{"formula": "α-CuInSe₂", "case": "Hg at the In position, 1 out of 8", "xc": "PET-OMat-S (machine-learned potential)", "substitution energy E_sub [eV]": 0.93}
{"formula": "orthorhombic BaBr2", "sg": "Pnma", "case": "(001) surface, 9.9 Å film", "xc": "PBEsol+D3(BJ)", "electron affinity (EA) [eV]": 1.54}